Computed values

Q: What does HSE06 hybrid DFT give for Nb$_4$Hf$_5$C$_6$ [P1, No. 1] (remark: doubtful: it includes the strain energy of another functional's geometry)?
A: The formation energy referenced to the R$\bar{3}$m phases of Hf$_3$C$_2$ and Nb$_3$C$_2$ is -13.42 meV/atom.